crystal	symmetry	case	measured	functional	remark	result
WB2Se2S2	No. 156	-	-	rev-vdW-DF2	-	magnetic moment 0.0 μ_B/atom
AcSbO4	No. 15	temperature: 300	-	Boltzmann equation in PET-MAD, on a structure that the potential relaxed and DFT didn't	-	ratio of coherences' conductivity κ_C to total lattice thermal conductivity at room temperature (Boltzmann equation, machine-learned force field) 5 %; proportion of heat-carrying phonon scattering due to 4-phonon interactions at room temperature (Peierls-Boltzmann equation, machine-learning force field) 6 %; cutoff MFP giving half of the total lattice thermal conductivity at room temperature by the BTE with a machine-learned force field 34.9 nm
LiRhH3	Pm-3m	-	-	PBEsol	-	density 4.82 g/cm³; DOS(E_F) 0.13 per eV per atom
hafnium vanadium germanide (HfVGe)	No. 139	-	-	r2SCAN, from the Fermi surface	-	⟨ħω_p⟩ 3.23 eV
Th-Pt-Be compound ThPt2Be2	No. 139	-	-	r2SCAN	-	cell volume per atom 16 A^3/atom
lithium copper silicide (LiCu2Si)	No. 225	-	-	r2SCAN	-	energy width ΔE of the transparent range above the lowest plasmon resonance 0.00 eV; width of the energy window where the principal components of Re ε differ in sign 0.00 eV; CIE 1976 a,b chroma 45; L* colour parameter 56; a* 40; CIELAB yellow-blue coordinate b* -21
Na3PS4	Pmn21	-	-	r2SCAN, of the electrons alone, at long wavelengths	-	birefringence Δn 0.018; n 1.784
rubidium strontium hafnium fluoride (RbSrHfF7)	No. 63	-	-	r2SCAN	-	computed energy gap 7.0 eV
sodium vanadium oxide (NaVO3)	No. 8	-	NaVO3 (β, metamunirite, Pnma): density = 2.92 g/cm³ (calculated from unit cell, X-ray)	r2SCAN	-	density 3.49 g/cm³; E_hull (compound itself excluded from the hull) 68 meV/atom; atomization energy per atom 5.29 eV/atom
anti-K2NiF4-type K4OBr2	-	-	-	r2SCAN	-	magnetic moment 0.0 μ_B/atom
scandium palladium germanide (ScPd2Ge)	No. 225	-	-	r2SCAN	-	formation energy -0.8 eV/atom
Sr3MgPt2	P21/m	-	-	r2SCAN+rVV10, for the best-conducting or the mean polarisation	above a zero of ε1 at 0.95 eV that is too damped to count	lowest plasmon energy for the most conductive or the average polarisation 7.20 eV